DFT results

Ti2Ta4Nb in P-1, (010) surface, 6.1 Å film by HSE -> DOS near EF (about ±0.2 eV) 0.793 states/eV per atom
(100) MgMnSi surface in P4/nmm, 7.6 Å thick by HSEsol -> DOS near EF (about ±0.2 eV) 0.359 states/eV per atom, spin polarisation near the Fermi level -12.71 %